Calculated properties

r²SCAN gives GeSi2Ta3Ti3 (No. 189) a crystallographic density Dx of 9.484 g cm⁻³, a nearest-neighbor distance averaged over all atoms of 2.583 Å, a length of lattice vector a of 6.817 Å, a c-axis length of 3.547 Å and an average distance from Ta to its 11 nearest neighbors of 2.870 Å.